r2SCAN meta-GGA run on substitutional Ti on the Ir site at the Σ3 (111)[1-10] symmetric tilt grain boundary of CsCl-type IrAl, replacing the most tightly squeezed iridium atom, one solute atom for every 0.62 nm² (remark: not checked against measurements) finished: segregation energy from a substitutional site in bulk IrAl (negative if bound) = -0.95 eV